Computed values

With DFT (r2SCAN), we obtain for the (001) surface of Bi4B6O15 (C2/c) an ionization energy of 7.00 eV.